First-principles data

Q: What does r2SCAN give for RbAg3CdC6N6 [No. 149]?
A: The r2SCAN band gap without spin-orbit coupling is 2.90 eV.

Task: estimate the r2SCAN result for Tl2LiCsBr8 [No. 155].
Answer: r2SCAN band gap without spin-orbit coupling 2.05 eV